Simulation summary

According to B2GP-PLYP-D3(BJ)//ωB97X-D3(BJ), gaseous Fe(CO)5 (name: pentacarbonyliron) (remark: not checked against measurements; the double hybrid and the other functionals disagree) has a vertical ionization energy of 9.90 eV.